compound; case; functional; remark; result
fluorinated wurtzite ZnO(0001), with 5.6 bridging F per nm²; etch step *ZnF + HF(g) → *ZnF-F + H (on 1 O) (HF splitting its H-F bond), at a site with one O that starts bonded to Zn at 1.93, Zn at 1.93, Zn at 1.93 and Zn at 1.98 Å, 1.08 nm² cell; r2SCAN+rVV10; "the polar slab has an unscreened field; charges from the smooth valence density"; "transition-state Bader charge summed over all atoms of the incoming gas -0.11 e; total Bader charge of the gas-derived atoms in the adsorbed product state -0.17 e"
α-quartz SiO₂(0001) surface with 9.7 geminal OH groups per nm²; etch step (*O)2SiF2 + MeOH(g) → (*O)SiF2(OCH3) + *OH (MeOH breaking the Si-O back bond), 1.44 nm² cell; r2SCAN+rVV10; charges from the smooth valence density; "transition-state Bader charge summed over all atoms of the incoming gas -0.04 e; total Bader charge of the gas-derived atoms in the adsorbed product state -0.10 e"
bare (100) surface of MgO; etch step CH3F(g) → CH3 (on 1 O) + F (on 1 Mg) (CH3F breaking its C-F bond), 1.41 nm² cell; r2SCAN+rVV10; charges from the smooth valence density; "transition-state Bader charge summed over all atoms of the incoming gas -0.32 e; total Bader charge of the gas-derived atoms in the adsorbed product state -0.41 e"
β-Si₃N₄(0001) with F and NH coverages of 6.0 and 6.0 nm⁻²; "etch step (*N)2SiF2 + HF(g) → (*N)SiF3 + *NH (HF breaking the Si-N back bond; once the site has reacted with 1 HF; the site also has a dative bond to *NH2), 1.50 nm² cell"; r2SCAN+rVV10; "other bonds change too; charges from the smooth valence density"; total Bader charge of the gas-derived atoms in the adsorbed product state -0.38 e
hydroxylated monoclinic ZrO2(-111), with 4.5 bridging OH per nm²; etch step HBr(g) → Br (on 1 Zr) + H (on 1 O) (HBr splitting its H-Br bond, starting over Zr and O), 1.33 nm² cell; r2SCAN+rVV10; charges from the smooth valence density; total Bader charge of the gas-derived atoms in the adsorbed product state -0.09 e